| formula | symmetry | system | method | lowest zone-center optical phonon frequency (negative if imaginary) [cm^-1] |
|---|---|---|---|---|
| zinc-blende CdTe | F-43m, #216 | uniaxial strain ε = +3.6% along [001] | AM05 | 134.2 |